First-principles data

ordered AlTe₀.₅Se₀.₅ (space group R3m) was studied in r²SCAN+rVV10, where its computed electronic band gap equals 1.1 eV.

LaScNb₂O₈ (lanthanum scandium niobium oxide) (space group Cm) was studied in DFT (PBEsol) (remark: doubtful), where its effective mass of electrons equals 1.47 m_e.